Calculated properties

PET-MAD-S 1.6 (machine-learned potential) run on Ga2 In3 P2 Sb3 [C2] finished: formation energy = -0.28 eV/atom
r²SCAN+SOC run on ordered Sr0.5Ca0.5F2 [Cmmm] finished: formation energy = -4.13 eV/atom
r²SCAN run on Cd3 In2 O6 [R3m] finished: formation energy = -1.44 eV/atom
HSE run on Na2CaSnSTe3 [Cm] finished: formation energy = -0.95 eV/atom
LAK run on BaPbTi2O6 [Pmm2] (remark: doubtful: it includes the strain energy of another functional's geometry) finished: formation energy = -3.04 eV/atom
HSE run on Ge3SiO8 [R-3] (remark: doubtful: it includes the strain energy of another functional's geometry) finished: formation energy = -1.67 eV/atom
HSE run on Pt2 S2 Se4 Ta1 [P3m1] (remark: doubtful: it includes the strain energy of another functional's geometry) finished: formation energy = -0.62 eV/atom
DFT-LDA run on Ge3 O8 W1 [Immm] (remark: doubtful: it includes the strain energy of another functional's geometry) finished: formation energy = -2.02 eV/atom